Calculated properties

optB88-vdW predicts that CN [Pnnm, No. 58] (-4.5% biaxial strain in the (010) plane) has a volume per atom of 6 A^3/atom. EAM (force field) gives Mo3Ni2 [C2/m, No. 12] a volume per atom of 14 A^3/atom.